Relaxed structures from a DFT study of the etch step (*Ge)2(*GeI)GeI + HCl(g) → (*Ge)2GeICl + *GeHI (HCl breaking the Ge-Ge dimer bond) on Ge(100)-(2×1), with one I on each dimer atom

They can include metastable forms, forms that only their symmetry keeps from distorting, and reference structures, such as a clean host or a free molecule. Many lattices were held, and may come from another functional. Learned potentials proposed many of the starting structures, and made any amorphous part.

A slab (1 Cl, 56 Ge, 17 H and 8 I atoms), relaxed in r2SCAN+rVV10 with the first 32 atoms held:
82
Lattice="11.3135 0 0 0 11.3135 0 0 0 27.5" pbc="T T F"
H 3.677 0.849 6.007
H 9.331 0.846 6
H 4.808 1.98 6.007
H 10.467 1.982 6
H 0.846 3.674 6
H 6.505 3.677 6.007
H 1.982 4.811 6
H 7.637 4.808 6.007
H 3.674 6.503 6
H 9.334 6.505 6.007
H 4.811 7.639 6
H 10.465 7.637 6.007
H 0.849 9.334 6.007
H 6.503 9.331 6
H 1.98 10.465 6.007
H 7.639 10.467 6
Ge 2.828 0 6.937
Ge 8.485 0 6.937
Ge 0 2.828 6.937
Ge 5.657 2.828 6.937
Ge 2.828 5.657 6.937
Ge 8.485 5.657 6.937
Ge 0 8.485 6.937
Ge 5.657 8.485 6.937
Ge 1.414 1.414 8.352
Ge 7.071 1.414 8.352
Ge 4.243 4.243 8.352
Ge 9.899 4.243 8.352
Ge 1.414 7.071 8.352
Ge 7.071 7.071 8.352
Ge 4.243 9.899 8.352
Ge 9.899 9.899 8.352
Ge 11.293 0.02 9.755
Ge 8.504 2.81 9.772
Ge 2.806 2.85 9.772
Ge 0.019 5.639 9.754
Ge 5.636 5.676 9.755
Ge 2.849 8.466 9.771
Ge 8.464 8.506 9.772
Ge 5.675 11.295 9.755
Ge 4.248 1.409 11.101
Ge 7.062 4.251 11.103
Ge 9.904 7.063 11.102
Ge 1.405 9.905 11.101
Ge 9.909 1.405 11.255
Ge 1.403 4.256 11.256
Ge 4.254 7.061 11.256
Ge 7.059 9.91 11.256
Ge 2.825 0.002 12.477
Ge 5.652 2.832 12.48
Ge 8.481 5.66 12.481
Ge 11.312 8.483 12.478
Ge 8.485 0.001 12.715
Ge 0 2.831 12.714
Ge 2.829 5.658 12.718
Ge 5.656 8.485 12.718
Ge 1.501 1.375 14.026
Ge 7.027 1.504 14.023
Ge 4.281 4.154 14.035
Ge 9.814 4.29 14.025
Ge 7.158 7.032 14.033
Ge 1.374 7.163 14.031
Ge 9.94 9.812 14.025
Ge 4.153 9.945 14.025
Ge 5.183 0.474 15.228
Ge 6.132 5.183 15.231
Ge 10.838 6.134 15.231
Ge 0.472 10.842 15.225
Ge 7.913 3.401 15.33
Ge 9.058 7.918 15.346
Ge 2.256 9.062 15.345
Ge 3.399 2.254 15.35
I 10.927 0.396 17.425
I 6.038 10.9 17.423
I 0.329 5.264 17.452
I 5.326 6.022 17.464
I 3.131 2.534 17.843
I 8.154 3.084 17.83
I 8.806 8.198 17.844
I 2.512 8.758 17.835
H 8.111 5.54 19.546
Cl 8.075 5.717 20.819

A slab (1 Cl, 56 Ge, 17 H and 8 I atoms), relaxed in r2SCAN+rVV10 with the first 32 atoms held:
82
Lattice="11.3135 0 0 0 11.3135 0 0 0 27.5" pbc="T T F"
H 3.677 0.849 6.007
H 9.331 0.846 6
H 4.808 1.98 6.007
H 10.467 1.982 6
H 0.846 3.674 6
H 6.505 3.677 6.007
H 1.982 4.811 6
H 7.637 4.808 6.007
H 3.674 6.503 6
H 9.334 6.505 6.007
H 4.811 7.639 6
H 10.465 7.637 6.007
H 0.849 9.334 6.007
H 6.503 9.331 6
H 1.98 10.465 6.007
H 7.639 10.467 6
Ge 2.828 0 6.937
Ge 8.485 0 6.937
Ge 0 2.828 6.937
Ge 5.657 2.828 6.937
Ge 2.828 5.657 6.937
Ge 8.485 5.657 6.937
Ge 0 8.485 6.937
Ge 5.657 8.485 6.937
Ge 1.414 1.414 8.352
Ge 7.071 1.414 8.352
Ge 4.243 4.243 8.352
Ge 9.899 4.243 8.352
Ge 1.414 7.071 8.352
Ge 7.071 7.071 8.352
Ge 4.243 9.899 8.352
Ge 9.899 9.899 8.352
Ge 5.671 11.307 9.734
Ge 11.291 0.02 9.755
Ge 8.502 2.819 9.77
Ge 2.814 2.857 9.777
Ge 0.012 5.648 9.759
Ge 5.634 5.675 9.772
Ge 2.851 8.461 9.767
Ge 8.467 8.481 9.77
Ge 4.274 1.423 11.103
Ge 7.066 4.244 11.13
Ge 9.881 7.031 11.143
Ge 1.403 9.893 11.088
Ge 9.907 1.421 11.244
Ge 7.032 9.89 11.195
Ge 1.435 4.299 11.252
Ge 4.237 7.058 11.271
Ge 2.839 0.001 12.431
Ge 5.696 2.807 12.527
Ge 0.021 8.45 12.474
Ge 8.444 5.637 12.575
Ge 8.474 11.256 12.616
Ge 0.021 2.881 12.668
Ge 5.617 8.527 12.695
Ge 2.85 5.671 12.798
Ge 1.543 1.433 13.915
Ge 9.938 9.819 13.928
Ge 7.033 1.335 13.986
Ge 7.121 7.131 14.047
Ge 4.089 9.952 14.04
Ge 4.36 4.143 14.098
Ge 9.878 4.282 14.075
Ge 1.353 7.184 14.124
H 7.017 4.084 15.096
Ge 0.42 10.969 15.068
Ge 5.142 0.436 15.264
Ge 3.406 2.26 15.348
Ge 8.157 3.018 15.313
Ge 10.78 6.178 15.326
Ge 9.046 8.02 15.337
Ge 2.119 9.183 15.387
Ge 5.794 5.669 15.47
I 3.851 6.655 16.766
I 10.939 0.93 17.087
Cl 7.144 5.761 17.218
I 5.571 10.665 17.495
I 11.267 5.363 17.657
I 8.945 8.798 17.732
I 7.809 2.512 17.767
I 3.159 2.733 17.813
I 1.872 9.188 17.95

A slab (1 Cl, 56 Ge, 17 H and 8 I atoms), relaxed in r2SCAN+rVV10 with the first 32 atoms held:
82
Lattice="11.3135 0 0 0 11.3135 0 0 0 27.5" pbc="T T F"
H 3.677 0.849 6.007
H 9.331 0.846 6
H 4.808 1.98 6.007
H 10.467 1.982 6
H 0.846 3.674 6
H 6.505 3.677 6.007
H 1.982 4.811 6
H 7.637 4.808 6.007
H 3.674 6.503 6
H 9.334 6.505 6.007
H 4.811 7.639 6
H 10.465 7.637 6.007
H 0.849 9.334 6.007
H 6.503 9.331 6
H 1.98 10.465 6.007
H 7.639 10.467 6
Ge 2.828 0 6.937
Ge 8.485 0 6.937
Ge 0 2.828 6.937
Ge 5.657 2.828 6.937
Ge 2.828 5.657 6.937
Ge 8.485 5.657 6.937
Ge 0 8.485 6.937
Ge 5.657 8.485 6.937
Ge 1.414 1.414 8.352
Ge 7.071 1.414 8.352
Ge 4.243 4.243 8.352
Ge 9.899 4.243 8.352
Ge 1.414 7.071 8.352
Ge 7.071 7.071 8.352
Ge 4.243 9.899 8.352
Ge 9.899 9.899 8.352
Ge 11.294 0.02 9.754
Ge 8.507 2.807 9.775
Ge 2.806 2.851 9.773
Ge 0.018 5.638 9.755
Ge 5.637 5.677 9.754
Ge 2.849 8.465 9.774
Ge 8.464 8.507 9.772
Ge 5.675 11.295 9.755
Ge 4.249 1.408 11.102
Ge 7.063 4.253 11.101
Ge 9.907 7.066 11.101
Ge 1.405 9.909 11.102
Ge 9.913 1.402 11.259
Ge 1.401 4.255 11.257
Ge 4.256 7.06 11.258
Ge 7.059 9.912 11.257
Ge 2.826 0.003 12.481
Ge 5.655 2.831 12.476
Ge 8.482 5.662 12.477
Ge 11.312 8.488 12.48
Ge 8.487 -0.001 12.719
Ge 0.002 2.827 12.721
Ge 2.827 5.658 12.718
Ge 5.657 8.488 12.719
Ge 1.507 1.375 14.037
Ge 7.028 1.505 14.022
Ge 4.281 4.151 14.03
Ge 9.81 4.289 14.021
Ge 7.164 7.036 14.032
Ge 1.373 7.163 14.027
Ge 9.942 9.81 14.035
Ge 4.151 9.942 14.028
Ge 5.188 0.47 15.226
Ge 6.129 5.186 15.215
Ge 10.843 6.128 15.224
Ge 0.476 10.841 15.232
Ge 7.91 3.407 15.333
Ge 3.409 2.253 15.362
Ge 9.064 7.911 15.359
Ge 2.256 9.058 15.352
I 10.926 0.388 17.435
I 0.418 5.219 17.398
I 5.26 6.048 17.418
I 6.083 10.885 17.402
I 8.165 3.131 17.836
I 2.516 8.783 17.849
I 3.171 2.505 17.864
I 8.812 8.144 17.863
H 7.339 5.579 19.53
Cl 7.386 5.816 20.794

A slab (1 Cl, 56 Ge, 17 H and 8 I atoms), relaxed in r2SCAN+rVV10 with the first 32 atoms held:
82
Lattice="11.3135 0 0 0 11.3135 0 0 0 27.5" pbc="T T F"
H 3.677 0.849 6.007
H 9.331 0.846 6
H 4.808 1.98 6.007
H 10.467 1.982 6
H 0.846 3.674 6
H 6.505 3.677 6.007
H 1.982 4.811 6
H 7.637 4.808 6.007
H 3.674 6.503 6
H 9.334 6.505 6.007
H 4.811 7.639 6
H 10.465 7.637 6.007
H 0.849 9.334 6.007
H 6.503 9.331 6
H 1.98 10.465 6.007
H 7.639 10.467 6
Ge 2.828 0 6.937
Ge 8.485 0 6.937
Ge 0 2.828 6.937
Ge 5.657 2.828 6.937
Ge 2.828 5.657 6.937
Ge 8.485 5.657 6.937
Ge 0 8.485 6.937
Ge 5.657 8.485 6.937
Ge 1.414 1.414 8.352
Ge 7.071 1.414 8.352
Ge 4.243 4.243 8.352
Ge 9.899 4.243 8.352
Ge 1.414 7.071 8.352
Ge 7.071 7.071 8.352
Ge 4.243 9.899 8.352
Ge 9.899 9.899 8.352
Ge 11.292 0.021 9.753
Ge 2.808 2.85 9.772
Ge 8.506 2.808 9.773
Ge 0.021 5.635 9.756
Ge 5.635 5.678 9.754
Ge 2.849 8.464 9.773
Ge 8.466 8.505 9.772
Ge 5.679 11.292 9.755
Ge 4.252 1.408 11.098
Ge 7.063 4.253 11.098
Ge 9.908 7.063 11.1
Ge 1.404 9.908 11.097
Ge 9.911 1.403 11.258
Ge 1.405 4.252 11.26
Ge 4.256 7.061 11.259
Ge 7.063 9.906 11.258
Ge 2.826 0.003 12.471
Ge 5.657 2.832 12.475
Ge 8.484 5.658 12.477
Ge 0.001 8.485 12.475
Ge 0.004 2.824 12.722
Ge 2.834 5.655 12.721
Ge 5.66 8.484 12.723
Ge 8.487 11.311 12.719
Ge 1.51 1.37 14.031
Ge 7.03 1.505 14.017
Ge 4.288 4.15 14.035
Ge 9.813 4.285 14.02
Ge 7.165 7.028 14.034
Ge 1.374 7.16 14.022
Ge 9.944 9.807 14.026
Ge 4.15 9.944 14.015
Ge 5.188 0.469 15.21
Ge 6.141 5.177 15.227
Ge 10.846 6.125 15.221
Ge 0.477 10.836 15.222
Ge 7.922 3.393 15.338
Ge 2.26 9.056 15.343
Ge 3.407 2.252 15.357
Ge 9.065 7.912 15.355
I 10.941 0.383 17.428
I 0.388 5.226 17.412
I 6.086 10.871 17.378
I 5.326 6.017 17.457
I 8.174 3.095 17.841
I 2.542 8.772 17.834
I 3.172 2.5 17.859
I 8.834 8.163 17.859
H 7.704 5.503 19.559
Cl 7.762 5.752 20.821

A slab (1 Cl, 56 Ge, 17 H and 8 I atoms), relaxed in r2SCAN+rVV10 with the first 32 atoms held:
82
Lattice="11.3135 0 0 0 11.3135 0 0 0 27.5" pbc="T T F"
H 3.677 0.849 6.007
H 9.331 0.846 6
H 4.808 1.98 6.007
H 10.467 1.982 6
H 0.846 3.674 6
H 6.505 3.677 6.007
H 1.982 4.811 6
H 7.637 4.808 6.007
H 3.674 6.503 6
H 9.334 6.505 6.007
H 4.811 7.639 6
H 10.465 7.637 6.007
H 0.849 9.334 6.007
H 6.503 9.331 6
H 1.98 10.465 6.007
H 7.639 10.467 6
Ge 2.828 0 6.937
Ge 8.485 0 6.937
Ge 0 2.828 6.937
Ge 5.657 2.828 6.937
Ge 2.828 5.657 6.937
Ge 8.485 5.657 6.937
Ge 0 8.485 6.937
Ge 5.657 8.485 6.937
Ge 1.414 1.414 8.352
Ge 7.071 1.414 8.352
Ge 4.243 4.243 8.352
Ge 9.899 4.243 8.352
Ge 1.414 7.071 8.352
Ge 7.071 7.071 8.352
Ge 4.243 9.899 8.352
Ge 9.899 9.899 8.352
Ge 5.668 11.311 9.735
Ge 11.291 0.021 9.757
Ge 8.505 2.816 9.769
Ge 2.813 2.858 9.778
Ge 0.012 5.649 9.76
Ge 5.635 5.673 9.777
Ge 2.851 8.461 9.765
Ge 8.466 8.479 9.769
Ge 4.272 1.426 11.108
Ge 7.071 4.238 11.131
Ge 9.878 7.031 11.144
Ge 1.405 9.892 11.09
Ge 9.907 1.423 11.249
Ge 7.028 9.888 11.188
Ge 1.434 4.299 11.252
Ge 4.233 7.063 11.272
Ge 2.842 11.312 12.437
Ge 5.702 2.803 12.533
Ge 0.021 8.447 12.474
Ge 8.453 5.623 12.575
Ge 8.468 11.249 12.611
Ge 0.021 2.887 12.672
Ge 5.614 8.53 12.697
Ge 2.846 5.676 12.795
Ge 1.54 1.436 13.912
Ge 9.94 9.824 13.925
Ge 7.034 1.322 13.995
Ge 7.127 7.126 14.028
Ge 4.369 4.16 14.089
Ge 9.882 4.28 14.09
Ge 1.341 7.176 14.129
Ge 4.086 9.949 14.057
H 7.02 4.059 15.103
Ge 0.416 10.979 15.076
Ge 5.125 0.449 15.276
Ge 3.401 2.288 15.329
Ge 8.163 3.005 15.31
Ge 10.764 6.184 15.345
Ge 9.032 8.032 15.323
Ge 2.1 9.175 15.386
Ge 5.795 5.69 15.468
I 3.915 6.777 16.763
I 11.026 0.932 17.131
Cl 7.16 5.714 17.207
I 5.406 10.761 17.57
I 11.2 5.385 17.694
I 8.828 8.877 17.685
I 7.844 2.462 17.76
I 3.173 2.868 17.773
I 1.752 9.094 17.947

A slab (1 Cl, 56 Ge, 17 H and 8 I atoms), relaxed in r2SCAN+rVV10 with the first 32 atoms held:
82
Lattice="11.3135 0 0 0 11.3135 0 0 0 27.5" pbc="T T F"
H 3.677 0.848 6.007
H 9.331 0.846 6
H 4.808 1.98 6.007
H 10.467 1.982 6
H 0.846 3.674 6
H 6.505 3.677 6.007
H 1.982 4.811 6
H 7.637 4.808 6.007
H 3.674 6.503 6
H 9.334 6.505 6.007
H 4.811 7.639 6
H 10.465 7.637 6.007
H 0.848 9.334 6.007
H 6.503 9.331 6
H 1.98 10.465 6.007
H 7.639 10.467 6
Ge 2.828 0 6.937
Ge 8.485 0 6.937
Ge 0 2.828 6.937
Ge 5.657 2.828 6.937
Ge 2.828 5.657 6.937
Ge 8.485 5.657 6.937
Ge 0 8.485 6.937
Ge 5.657 8.485 6.937
Ge 1.414 1.414 8.352
Ge 7.071 1.414 8.352
Ge 4.243 4.243 8.352
Ge 9.899 4.243 8.352
Ge 1.414 7.071 8.352
Ge 7.071 7.071 8.352
Ge 4.243 9.899 8.352
Ge 9.899 9.899 8.352
Ge 0.005 5.644 9.737
Ge 11.293 0.021 9.758
Ge 2.835 2.847 9.769
Ge 8.498 2.807 9.77
Ge 5.642 5.678 9.778
Ge 2.854 8.461 9.766
Ge 8.458 8.498 9.778
Ge 5.664 11.302 9.761
Ge 4.281 1.435 11.147
Ge 7.075 4.241 11.131
Ge 9.891 7.041 11.11
Ge 1.422 9.908 11.092
Ge 9.892 1.405 11.249
Ge 1.426 4.283 11.191
Ge 4.252 7.078 11.274
Ge 7.015 9.877 11.251
Ge 0.006 8.471 12.441
Ge 8.513 5.608 12.531
Ge 2.865 11.292 12.479
Ge 0.066 2.842 12.614
Ge 5.689 2.86 12.577
Ge 2.786 5.696 12.7
Ge 8.429 11.288 12.672
Ge 5.641 8.466 12.796
Ge 1.489 1.373 13.934
Ge 9.882 9.771 13.917
Ge 4.189 4.184 14.035
Ge 9.992 4.275 13.995
Ge 7.034 1.427 14.09
Ge 7.161 6.943 14.088
Ge 1.367 7.225 14.06
Ge 4.138 9.969 14.13
H 7.259 4.292 15.106
Ge 0.335 10.895 15.087
Ge 5.131 0.543 15.348
Ge 3.286 2.278 15.331
Ge 8.31 3.147 15.311
Ge 10.868 6.183 15.277
Ge 9.033 7.907 15.333
Ge 2.14 9.21 15.391
Ge 5.631 5.519 15.464
I 4.566 7.408 16.765
I 10.392 0.279 17.15
Cl 5.606 4.163 17.209
I 0.559 5.893 17.57
I 5.938 0.105 17.694
I 2.461 2.484 17.7
I 8.855 3.462 17.761
I 8.466 8.136 17.78
I 2.223 9.541 17.953
